Simulation summary

compound & space group & case & method & result \\
\hline
SrFeAlSe$_{4}$ & P4/nbm, #125 & - & DFT-r2SCAN & formation energy -1.17 eV/atom \\
FeCo$_{9}$Pt$_{2}$ & P3m1, #156 & +3% biaxial strain in the (11-20) plane, other dimensions held & DFT-r2SCAN & mean density of states in a window of roughly ±0.4 eV centred on E$_{F}$ 0.797 states/eV per atom; spin polarisation near the Fermi level -66.02 %; maximum site-projected spin moment 3.126 μB \\
Ca2SnGeO6 & I4/m & - & DFT-HSE06 & atomic volume 11.4 Å^3/atom \\
Mn$_{3}$FePd$_{4}$ & P2/m, #10 & - & vdW-DF2 & net spin moment 1.95 μB/atom \\